DFT results

Task: estimate the r²SCAN result for Cu4NaSeTe2 in R3m.
Answer: calculated bandgap energy 0.0 eV